Calculated properties

Cu₃Pd₁₂SnS₇(10-11) slab (R3m, #160)
functional: DFT-r2SCAN
r2SCAN molecular adsorption energy of H₂: -0.34 eV

SrCa(O2)2 (P4/mmm)
functional: DFT-r2SCAN
magnetic moment: 0.00 μ_B/atom

LiAg23RuSb7O32 (C2)
functional: DFT-r2SCAN
average volume per atom: 13.7 Å³/atom

PrMnNi₄ (Cmmm, #65)
functional: DFT-r2SCAN
bulk modulus K: 133 GPa